Simulation summary

According to ωB97M-V//ωB97X-D3(BJ), gaseous CoO2 (name: cobalt dioxide) (remark: a ground state's spin is unsure; spin-contaminated) has a ground-state spin multiplicity (2S + 1) of 4.

At the r2SCAN on HSE06 geometries level, manganese on a lattice site in Si (charge -2, spin 5/2, about Td symmetry) shows a total net spin on manganese atoms of 4.34 electrons and a total net spin on silicon atoms of 0.66 electrons.